{"compound": "a free-standing (010) film of 6 cation layers cut from monoclinic (P21/c) ZrO2", "system": "with 2 H2O taken up on each face per 27 Å² cell", "method": "LDA on r2SCAN+rVV10 geometries", "remark": "not checked against measurements", "total energy referenced to the bulk monoclinic (P21/c) crystal and isolated H2O molecules at T = 0 K [meV per cation]": -135.1}
{"compound": "a free-standing (111) film of 3 cation layers cut from monoclinic (P21/c) Hf0.5Zr0.5O2", "system": "Hf and Zr in alternate planes, with 4 H2O taken up on each face per 49 Å² cell", "method": "r2SCAN on r2SCAN+rVV10 geometries", "remark": "not checked against measurements", "total energy referenced to the bulk monoclinic (P21/c) crystal and isolated H2O molecules at T = 0 K [meV per cation]": -101.0}
{"compound": "a free-standing (-101) film of 8 cation layers cut from monoclinic (P21/c) HfO2", "system": "with 4 H2O taken up on each face per 35 Å² cell", "method": "PBEsol on r2SCAN+rVV10 geometries", "remark": "not checked against measurements", "total energy referenced to the bulk monoclinic (P21/c) crystal and isolated H2O molecules at T = 0 K [meV per cation]": -182.4}